* tetragonal HfAu2 (I4/mmm): PBEsol E_form -0.61 eV atom⁻¹
* Mn3Ni9Ga3Al (P4/mmm): r2SCAN E_form -0.38 eV atom⁻¹
* yttrium orthoaluminate perovskite: r2SCAN elongation of the Wulff shape 1.06, flatness of the Wulff polyhedron 1.021, Wulff area fraction of the main facet family 52 %, Wulff-averaged surface energy 1.70 J/m2, nanoparticle formation energy (size 5 nm) -3.500 eV atom⁻¹, sphericity of the Wulff shape 0.94
* triclinic ScCr8Ti7F48 (P-1): r2SCAN+U computed electronic band gap 1.54 eV
* B20 PtAl (P213), (100)-oriented surface: RPBE DFT (RPBE) adsorption energy for H* -0.091 eV, CO adsorption energy (RPBE) -1.07 eV, RPBE adsorption energy of H relative to that of CO 0.98 eV
* trigonal PtAu2 (P-3m1): r2SCAN+rVV10 cell volume per atom 16.4 Å3/atom
* triclinic Mn5Ge (P-1): r2SCAN E_form -0.05 eV atom⁻¹
* cubic Sc3HgN (Pm-3m), (310)-oriented surface: r2SCAN surface formation energy 1.86 J/m2